r2SCAN meta-GGA predicts that Ga<sub>2</sub>Au<sub>2</sub>Cu<sub>5</sub> [P-1] has a Ga 4p orbital occupancy per atom of 2.7 and a centroid of the occupied Ga 4p PDOS (E<sub>F</sub> = 0) of -4.11 eV.